DFT results

Compound	System	Method	Remark	E_ads for reactive adsorption from the gas phase (negative if exothermic) [eV]
AlEt3 adsorbed on bare β-Ga2O3(010)	coverage 0.73 per nm², reacted: split into AlC4H10 (on Ga and O) and C2H5 (on Ga), 1 Al-C bond opened	RPBE-D3//r²SCAN+rVV10	not checked against measurements; counts from the monomer, though the vapour can be largely dimers; the surface is metastable, as it has a lower form; other products may be lower	-4.40
Sr(C5Me5)2 adsorbed on α-cristobalite SiO2(101) with 4.9 single silanols per nm²	coverage 0.61 per nm², reacted: split into SrC10H15 (on O) and C10H16 (with H from the surface, unbound), 5 Sr-C bonds opened	HSE06-D3//r²SCAN+rVV10	the same calculation in r2SCAN+rVV10 missed its lab check; other products may be lower	-2.45
SiMe2Cl2 adsorbed on amorphous HfO2 with 6.7 OH per nm²	coverage 0.84 per nm², reacted: split into SiC2H6Cl (on O) and Cl (on Hf), 1 Si-Cl bond opened	RPBE-D3//r²SCAN+rVV10	not checked against measurements; one small patch, and a learned potential made the glass; other products may be lower	-1.54
H2O adsorbed on bare C(100)-(2×1), symmetric-dimer reconstruction	coverage 0.99 per nm², reacted: split into OH (on C) and H (on C), 1 O-H bond opened	r²SCAN+rVV10	this method missed its lab check; other products may be lower	-3.32
MgCp2 adsorbed on Si0.5Ge0.5(100)-(2×1), with one Cl on each dimer atom	coverage 0.82 per nm², reacted: MgC10H10Cl (with Cl from the surface, on Cl and Si), 3 Mg-C and 1 C-H bonds opened and 1 C-H bond formed	rev-vdW-DF2//r²SCAN+rVV10	not checked against measurements; one random arrangement of the alloy; other products may be lower	-0.58
trisilylamine adsorbed on bare amorphous InGaZnO4	coverage 0.86 per nm², reacted: split into Si3NH8 (on O and Zn) and H (on Ga), 1 Si-H bond opened	RPBE-D3//r²SCAN+rVV10	not checked against measurements; one small patch, and a learned potential made the glass; other products may be lower	-2.60
SiMe3(OH) adsorbed on bare α-Al2O3(0001)	coverage 0.73 per nm², reacted: split into SiC2H7O (on Al and O) and CH3 (on Al), 1 Si-C bond opened	HSE06-D3//r²SCAN+rVV10	not checked against measurements; other products may be lower	-2.14
HCHO adsorbed on Si(100)-(2×1), with one OH and one H on each dimer, and every OH on the same side of the row	coverage 0.85 per nm², reacted: its O on 1 Si, its C on 1 Si, inserted into a surface bond, and in the surface 1 Si-Si bond opened	r²SCAN+rVV10	not checked against measurements; other products may be lower	-2.08
NH3 adsorbed on hydroxylated rutile SnO2(110), with 4.7 terminal OH and 4.7 bridging OH per nm²	coverage 0.78 per nm², reacted: NH4 (with H from the surface, unbound)	RPBE-D3//r²SCAN+rVV10	not checked against measurements; depends on the slab's thickness; other products may be lower	-0.56
HBr on the bare (10-10) surface of wurtzite ZnO	coverage 0.75 per nm², reacted: split into Br (on Zn) and H (on O), 1 Br-H bond opened	r²SCAN+rVV10	not checked against measurements; other products may be lower	-2.44
ZnMe2 adsorbed on bare Cu(111)	coverage 1.14 per nm², reacted: split into ZnCH3 (on Cu) and CH3 (on Cu), 1 Zn-C bond opened	rev-vdW-DF2	the same calculation in r2SCAN+rVV10 missed its lab check	-0.93
CF2/Ge(100)-(2×1)-Cl (one Cl bonded to each dimer atom)	coverage 0.78 per nm², reacted: its C on 2 Ge, inserted into a surface bond, and in the surface 1 Ge-Ge bond opened	rev-vdW-DF2//r²SCAN+rVV10	not checked against measurements; other products may be lower	-1.74
GaCl3 on clean Ir(111)	coverage 0.98 per nm², reacted: split into GaCl2 (on Ir) and Cl (on Ir), 1 Ga-Cl bond opened	rev-vdW-DF2	the same calculation in r2SCAN+rVV10 missed its lab check; counts from the monomer, though the vapour can be largely dimers; other products may be lower	-2.38
Ta(NMe2)5 adsorbed on bare Ru(0001)	coverage 0.99 per nm², reacted: split into TaC8H24N4 (on Ru) and C2H6N (on Ru), 1 Ta-N bond opened	r²SCAN+rVV10	this method missed its lab check; other products may be lower	-3.23
ClF3 adsorbed on a free monolayer of MoS2, with one top S in 16 missing	coverage 0.72 per nm², reacted: split into F2Cl (unbound) and F (on Mo), 1 Cl-F bond opened	rev-vdW-DF2//r²SCAN+rVV10	not checked against measurements; other products may be lower	-3.88
B2H6 on clean Mo(110)	coverage 0.89 per nm², reacted: split into B2H5 (on Mo) and H (on Mo), 2 B-H bonds opened	rev-vdW-DF2	the same calculation in r2SCAN+rVV10 missed its lab check	-3.43